Formula & Space group & Functional & Result \\
\hline
CuSnF6 & P-1 & HSE & magnitude of the largest Cu magnetic moment within atomic spheres 0.85 μ_B \\
Ti$_3$Fe$_2$ & P4/mmm, no. 123 & r²SCAN & distance between the nearest titanium and iron atoms 2.55 Å; nearest-neighbour spacing d(Ti–Ti) 2.84 Å \\